Computed values

| compound | system | method | density of states within about 0.4 eV of the Fermi level [states/eV per atom] |
|---|---|---|---|
| A15 SnTa<sub>3</sub> | cadmium at the tin position (Cd<sub>Sn</sub>), 1 out of 8 | optB88-vdW | 1.058 |